DFT results

formula & theory & total magnetic moment per atom [μB per atom] \\
\hline
Cu3Au-type ZrIr3 & r²SCAN & 0.0 \\